DFT results

Crystal & Space group & Functional & Interband ε2 (0.5 eV) & Interband ε2 (0.75 eV) & Interband ε2 (1 eV) & Interband ε2 (1.25 eV) & Interband ε2 (1.5 eV) & Interband ε2 (2 eV) \\
\hline
Ca2Zn3Al & Fmmm, #69 & r2SCAN & 40 & 33 & 35 & 31 & 21 & 7.5 \\